Computed values

- C8H8O4W in Aea2: r²SCAN+rVV10 field gradient Vzz (W) 25.1 ×10²¹ V/m², field gradient's asymmetry (W) 0.03
- monoclinic FeI₂ in C2/m, No. 12: r²SCAN+U+rVV10 mean spins with what they induce (Fe) 4 μB